First-principles data

| formula | symmetry | case | functional | true shear stress at a shear strain of 35% [GPa] |
|---|---|---|---|---|
| indium monophosphide | P6₃mc, #186 | wurtzite phase, under pure shear stress on the (0001) plane in the [21̄1̄0] direction | RPBE | 4.83 |